Calculated properties

Calculations on Mo3CP2(10-10) surface (R32) (7.8 Å thick) with r2SCAN (remark: doubtful: it includes the strain energy of another functional's geometry) yield an E_surf of 2.38 J/m².

With PW91, we obtain for the (11-20) surface of GaAlP2 (R3m) (9.6 Å film) an E_vac − E_CBM of 4.58 eV.

Calculations on a Bi atom occupying a Si lattice site (next to 2 Ge and 2 Si) in Si3Ge (P-4m2) (on 1 of 24 sublattice sites) with mBJ yield a theoretical widest band gap in the vicinity of the Fermi level of 0.881 eV and a theoretical energy separation between the highest filled and lowest empty states of 0.000 eV.

With PBE, we obtain for hexagonal chromium disilicide(0001) surface (10.5 Å thick) (remark: doubtful: it includes the strain energy of another functional's geometry) an E_surf of 1.87 J/m².

Calculations on WC-type molybdenum phosphide(11-20) surface (9.7 Å thick) with PBE yield a work function φ of 4.56 eV.

Calculations on antifluorite potassium hexachloroplatinate(110) surface (3.4 Å thick) with PBEsol yield a mean distance to the closest neighbouring atom of 2.498 Å, a film thickness (nucleus to nucleus) of 3.287 Å and a minimum distance between any two atoms of 2.322 Å.

With PBE+D3(BJ), we obtain for neutral antisite Cr on the vanadium sublattice in CrVS4 (P-6m2) (supercell size: 24 atoms) (remark: doubtful) a net spin magnetisation per cell of 0.642 Bohr magnetons.

Calculations on a (100) thin film of Pd3In (approximately 8 Å in thickness, {110}-oriented with respect to the parent tetragonal axes) with PBEsol yield a theoretical bandgap energy of 0.00 eV.